With r²SCAN+U+rVV10, we obtain for orthorhombic molybdenum tetrafluoride (MoF$_{4}$) (space group Fmmm, orthorhombic) a m$_{e}$* of 6.70 m_0. Calculations on rhombohedral Ba$_{2}$NAt (space group R-3m, rhombohedral) with r²SCAN+rVV10 yield a m$_{e}$* of 0.57 m_0.